Simulation summary

## V2GaC MAX phase, substitutional Au impurity at the vanadium site, 1/16 substitution
DFT-HSE06 results
remark: doubtful: it includes the strain energy of another functional's geometry
substitution energy: 3.95 eV

## (010)-oriented Ag2Pd3Sn surface (space group No. 12), 4.2 Å thick layer
DFT-PBEsol results
work function: 4.71 eV

## beta-strontium orthosilicate (space group No. 14), substitutional Ag impurity at the Sr site (8-fold site), 1/8 substitution
r²SCAN+D3(BJ) results
net spin moment of the cell: 1 μB
largest spin moment on one atom: 0.438 μB

## NbSn2 (space group No. 140)
DFT-r2SCAN results
lattice constant a: 6.955 Å
lattice constant c: 5.571 Å
density: 8.142 g/cm³
mean distance to the nearest neighbour: 2.903 Å
shortest distance between two atoms: 2.786 Å
experiment: NbSn2 (Fddd): density 8.08 g/cm³

## Mg3Y3Cu2Zn (space group No. 157)
sX-LDA results
density of states within about 0.4 eV of the Fermi level: 0.736 states/eV per atom

## Lu3ScC3 (space group No. 9)
DFT-HSE06 results
energy of formation: -0.48 eV per atom

## FePbO3 (space group R-3), sheet, 1 layer
DFT (LDA) results
density of states within about 0.2 eV of the Fermi level: 0.688 states/eV per atom
spin polarisation near the Fermi level: -99.99 %
largest spin moment on one atom: 1.705 μB

## In3As2Sb (space group P-3m1), neutral As-on-In antisite (next to 6 As), 24-atom cell
DFT-r2SCAN results
density of states within about 0.4 eV of the Fermi level: 0.402 states/eV per atom

## wolframite-type ScTaO4 (space group P2/c), (110) surface, 7.3 Å film
DFT-r2SCAN results
surface energy: 1.52 J/m²

## VSn2, (0001)-oriented slab, t ≈ 7 Å, outermost Sn atoms replaced with Pb
HSE12s results
largest spin moment on one atom: 3.142 μB

## Pb2CdSSe2 (space group No. 44)
DFT-PBEsol results
energy of formation: -0.51 eV per atom

## ScHf6N8 (space group No. 225)
r²SCAN+SOC results
remark: doubtful
density of states within about 0.4 eV of the Fermi level: 0.165 states/eV per atom

## TbZrSb (space group No. 139)
DFT-HSE06 results
net moment: 2.25 μB per atom

## TiCu3S4 (space group No. 215), substitutional Se impurity at the S site, 1/16 substitution
SOGGA results
density of states within about 0.4 eV of the Fermi level: 0.683 states/eV per atom

## strontium pyrovanadate (Sr2V2O7) (space group No. 12), (110) facet, 11.8 Å thick layer
LDA+U results
electron affinity: 2.50 eV

## Ca3Au8Sn3 (space group No. 2), neutral Ca-site vacancy (next to 12 Au and 4 Sn), supercell of 28 atoms
DFT-r2SCAN results
mean outward shift of the defect site's first shell of neighbours: 0.007 Å
largest shift of a host atom: 0.138 Å